Computed values

[HSE06-D3(BJ) on r2SCAN+rVV10 geometries] two-layer PtS2 in antiparallel alignment with one layer translated half the way from AbC AcB to AbC BaC stacking, at -4% biaxial strain, sites lettered from the bottom, anions in capitals (remark: not checked against measurements; sensitive to the layer spacing, which this method didn't relax): energy relative to AbC AcB stacking = 29.30 meV per unit cell